Simulation summary

## monoclinic chromium difluoride (P2₁/c), manganese substitutional on chromium (Mn_Cr), (100)-oriented, in-plane biaxial strain of -1.2%, 1 of 12 sites doped
DFT-PBEsol results
lattice constant a: 3.557 Å
lattice constant b: 4.615 Å
lattice constant c: 5.445 Å
mean distance from the doped site to its 4 nearest neighbours: 2.036 Å
change in volume per atom: -0.706 %

## rhombohedral molybdenum(IV) sulfide, atomically thin sheet, 2L
MACE-MPA-0+D3(BJ) (machine-learned potential) results
cleavage energy: 0.62 J/m2